DFT results

PET-OMAD-S (machine-learned potential) gives AlB [R-3m] a volume of 10.6 Å³/atom. BEEF-vdW predicts that BaSnZnSb$_2$ [Cmc2$_1$, no. 36] (P = 2 GPa) has a volume of 30.9 Å³/atom.